{"formula": "OH-terminated amorphous HfO2 (6.7 OH nm⁻²)", "case": "HfCl4 adsorbed on a full inhibitor layer of phenylphosphonic acid (bound by PhPO3H2 + OH* → PC6H5O3* + H* + H2O; 3.3 per nm²), less one molecule per cell,, A = 1.19 nm² per cell", "xc": "r2SCAN+rVV10", "remark": "one patch of a glass that a learned potential made", "closest Hf···O contact, Hf of the molecule to O of the surface [Å]": 2.34, "closest Cl···Hf contact, Cl of the molecule to Hf of the surface [Å]": 2.68, "closest Hf···O contact, Hf of the molecule to O of an inhibitor [Å]": 2.12, "precursor Hf height relative to the top of the undisturbed layer (highest heavy atom) [Å]": -2.7, "net Bader charge of the adsorbed molecule [e]": -0.07}
{"formula": "OH/H-terminated Si(100)-(2×1) (one of each per dimer, all OH on the same side of the dimer row)", "case": "tetrakis(ethylmethylamido)hafnium adsorbed, A = 1.18 nm² per cell", "xc": "r2SCAN+rVV10", "remark": "crowded by its periodic images", "closest Hf···O contact, Hf of the molecule to O of the surface [Å]": 2.43, "closest N···H contact, N of the molecule to H of the surface [Å]": 1.68, "maximum Hf-N bond elongation upon adsorption [%]": 5}
{"formula": "Si0.5Ge0.5(100), with OH on each dimer's Si and H on its Ge, on alternate sides of the row", "case": "HfCl4 adsorbed on a full inhibitor layer of (dimethylamino)trimethylsilane (bound by SiMe3(NMe2) + H* → SiC3H9* + C2H7N; 3.3 per nm²), less one molecule per cell,, 1.22 nm² cell", "xc": "r2SCAN+rVV10", "remark": "one random arrangement of the alloy", "closest Hf···O contact, Hf of the molecule to O of the surface [Å]": 2.26, "precursor Hf height relative to the top of the undisturbed layer (highest heavy atom) [Å]": -0.8}
{"formula": "Co native oxide surface model: wurtzite CoO(0001), 5.7 OH/nm², all bridging", "case": "HfI4 adsorbed, A = 1.40 nm² per cell", "xc": "r2SCAN+rVV10", "remark": "includes a rearrangement of the surface", "closest Hf···O contact, Hf of the molecule to O of the surface [Å]": 1.88, "closest I···Co contact, I of the molecule to Co of the surface [Å]": 2.63, "maximum Hf-I bond elongation upon adsorption [%]": 14, "net Bader charge of the adsorbed molecule [e]": -0.08}